Formula  Space group  Method  Result
scandium nickel silicide Sc3Ni8Si4  No. 225  r²SCAN  mass density 6.32 g/cm3; energy relative to competing phases 51 meV/atom; cohesive energy 5.25 eV/atom; density of states at the Fermi energy 0.59 per eV per atom
KLa2Te3  P63/mmc  GGA-PBEsol  mass density 5.42 g/cm3; energy relative to competing phases 10 meV/atom; density of states at the Fermi energy 0.35 per eV per atom
calcium bismuth iodide Ca2BiI  No. 15  r²SCAN+rVV10  mass density 5.00 g/cm3; energy relative to competing phases 8 meV/atom; cohesive energy 3.48 eV/atom
UHf2C3  P-3m1  r²SCAN  mass density 12.96 g/cm3; energy relative to competing phases 12 meV/atom; cohesive energy 7.64 eV/atom; density of states at the Fermi energy 0.45 per eV per atom